Simulation summary

| compound | symmetry | theory | result |
|---|---|---|---|
| SnInZnCu3O6 | P6322, hexagonal | DFT-HSE06 | volume 12.9 Å³ per atom |
| TcV2Si | F-43m, cubic | DFT-PBEsol | D_calc 7.38 g/cm3; ΔE vs. competing phases 224 meV/atom; D(EF) 1.08 per eV per atom |